Computed values

Crystal & Space group & System & Method & Remark & Result \\
\hline
ordered Ge$_{0.75}$Si$_{0.25}$ & #160 & In$_{\mathrm{Ge}}$ defect (site 1 of 6), substituted fraction x = 1/24 & LDA & doubtful: it includes the strain energy of another functional's geometry & substitutional energy 0.75 eV \\
USbTe & #129 & neutral Sb$_{\mathrm{Te}}$ defect, 24-atom simulation cell, with respect to the elemental phases & PBEsol & - & formation energy 0.78 eV \\
KBiSeTe & R3m & P substituting for Se, 1 in 7 & PBEsol & doubtful: the moment doesn't fit the electron count, so bands are partly filled on this k-mesh & calculated maximum gap around the Fermi energy 1.111 eV; calculated E$_{LUMO}$ − E$_{HOMO}$ 0.000 eV \\
La4YIn5 & P4/mmm & (110) surface, 5.4 Å film & r2SCAN & - & electronic DOS in a window of about ±0.2 eV centered on the Fermi energy 0.850 states/eV per atom \\